## tetragonal RhTi5Sb2 (space group I4/mcm)
r2SCAN+rVV10 results
remark: the magnetic order is undecided
magnetization M: 0.00 Bohr magnetons per atom